monoclinic hafnium dioxide in #14, Lu_Hf-C_O, charge +3, at a 3-fold site of O, C1 symmetry, local vibrational mode: the 3rd highest of 3, mostly of atoms other than the defect's C by DFT (r2SCAN) (remark: the structure may be metastable in r2SCAN; may lie within the host's longitudinal optical band) -> fraction of the mode's kinetic energy on one O atom 1.31 Å from the defect C atom 0.45, fraction of the mode's kinetic energy on one O atom 1.33 Å from the defect C atom 0.40, fraction of the mode's kinetic energy localized on the defect's C atom 0.10
Si (elemental silicon), N_Si-Au_Si, charge +1, Cs symmetry, local vibrational mode: the highest of 2 by DFT (r2SCAN) -> fraction of the mode's kinetic energy localized on the defect's N atom 0.78, mode KE fraction on one Si at 1.86 Å from defect N (higher of 2 values) 0.09, mode KE fraction on one Si at 1.86 Å from defect N (lower of 2 values) 0.09, vibration angle of the defect's N atom from a ⟨110⟩ direction 0 deg
InGaZnO4 (indium gallium zinc oxide) in #10, O_i-Al_Zn, Ga and Zn ordered in rows, charge +1, C1 symmetry, local vibrational mode: the highest of 4, mainly a stretch of O-O by DFT (r2SCAN) -> fraction of the mode's kinetic energy localized on the defect's O atom 0.52, normalised kinetic energy distribution (KED) weight in the mode for a neighbouring O atom 1.45 Å away from the defect's O 0.47
baddeleyite (zirconium oxide), H_i-N_O, charge +2, at a 3-fold site of O, C1 symmetry, local vibrational mode: the 3rd highest of 3, mainly a stretch of O-N by DFT (r2SCAN) -> fraction of the mode's kinetic energy localized on the defect's N atom 0.51, fraction of the mode's kinetic energy on one O atom 1.48 Å from the defect N atom 0.42, fraction of the mode's kinetic energy localized on the defect's H atom 0.04
bixbyite indium sesquioxide, C_O-Al_In, charge +2, C1 symmetry, local vibrational mode: the 4th highest of 7 by DFT (r2SCAN) (remark: the structure may be metastable in r2SCAN) -> fraction of the mode's kinetic energy localized on the defect's Al atom 0.45, proportion of the vibrational mode's kinetic energy carried by an O neighbour 1.78 Å away from the Al of the defect (greater share of 2 such neighbours) 0.28, fractional contribution to the mode's kinetic energy from the smaller contributor of 2 oxygen atoms 1.78 Å from the defect's aluminum 0.24, vibration angle of the defect's Al atom from a ⟨110⟩ direction 1 deg
zinc-blende InP in F-43m, Be on In's site next to interstitial H, charge 0, C3v symmetry, local vibrational mode: the 2nd highest of 7 found about its light atoms, 2-fold degenerate by DFT (r2SCAN) (remark: further local modes may be missing) -> fraction of the mode's kinetic energy localized on the defect's Be atom 0.75, fraction of the mode's kinetic energy localized on the defect's H atom 0.08, fraction of the mode's kinetic energy on a P atom 2.17 Å from the defect's Be atom (largest fraction among 3 such atoms) 0.05, squared amplitude of the normalized mass-weighted eigenvector on a P atom 2.17 Å from the defect Be, 2nd largest of 3 such values 0.05, kinetic energy fraction of the mode localised on the 3rd largest contributor of the 3 P neighbours at 2.17 Å from the defect Be 0.05
alpha-quartz SiO2 in P3221, interstitial C, charge 0, C1 symmetry, local vibrational mode: the 2nd highest of 2, an asymmetric Si-C-Si stretch, in a phonon gap by DFT (r2SCAN) -> fraction of the mode's kinetic energy localized on the defect's C atom 0.69, mode KE fraction on one Si at 1.87 Å from defect C (higher of 2 values) 0.08, mode KE fraction on one Si at 1.87 Å from defect C (lower of 2 values) 0.08, angle between the c axis and the displacement of the defect C atom 52 deg
ordered Hf0.5Zr0.5O2 in #7, V_O-N_O, polar orthorhombic phase, Hf and Zr in alternate (001) planes, charge +3, at a 3-fold site of O, C1 symmetry, local vibrational mode: the only one, mainly a stretch of O-N by DFT (r2SCAN) (remark: may lie within the host's longitudinal optical band) -> fraction of the mode's kinetic energy localized on the defect's N atom 0.52, fraction of the mode's kinetic energy on one O atom 1.51 Å from the defect N atom 0.39
diamond-cubic Ge in Fd-3m, P on Ge's site next to interstitial H, at the measured lattice, charge 0, C3v symmetry, local vibrational mode: the 3rd highest of 4, 2-fold degenerate by DFT (r2SCAN) (remark: the structure may be metastable in r2SCAN) -> fraction of the mode's kinetic energy localized on the defect's P atom 0.74, fraction of the mode's kinetic energy on a Ge atom 2.38 Å from the defect's P atom (largest fraction among 3 such atoms) 0.08, squared amplitude of the normalized mass-weighted eigenvector on a Ge atom 2.38 Å from the defect P, 2nd largest of 3 such values 0.08, kinetic energy fraction of the mode localised on the 3rd largest contributor of the 3 Ge neighbours at 2.38 Å from the defect P 0.08
sapphire (aluminium oxide), Zn_Al-C_Al, charge +2, C1 symmetry, local vibrational mode: the 2nd highest of 3 by DFT (r2SCAN) -> fraction of the mode's kinetic energy localized on the defect's C atom 0.75, fraction of the mode's kinetic energy on one O atom 1.30 Å from the defect C atom 0.11, fraction of the mode's kinetic energy on one O atom 1.31 Å from the defect C atom 0.10, angle between the c axis and the displacement of the defect C atom 89 deg
4H-carborundum in #186, Mg_Si defect, 4H polytype, charge -2, C3v symmetry, local vibrational mode: the 3rd highest of 4, mostly of atoms other than the defect's Mg, degenerate, in a phonon gap by DFT (r2SCAN) -> mode KE fraction on one C at 2.08 Å from defect Mg (higher of 2 values) 0.35, mode KE fraction on one C at 2.08 Å from defect Mg (lower of 2 values) 0.28, fraction of the mode's kinetic energy localized on the defect's Mg atom 0.09
GaN (gallium mononitride), Li_i-Li_Ga, charge -1, Cs symmetry, local vibrational mode: the 2nd highest of 9 found about its light atoms, mainly a stretch of N-Li by DFT (r2SCAN) (remark: further local modes may be missing; may lie within the host's longitudinal optical band) -> fraction of the mode's kinetic energy on one N atom 1.90 Å from the defect Li atom 0.52, mode kinetic energy fraction on the defect Li with the longer nearest-neighbor Li–N distance 0.14, fraction of the mode's kinetic energy on one N atom 1.85 Å from the defect Li atom 0.08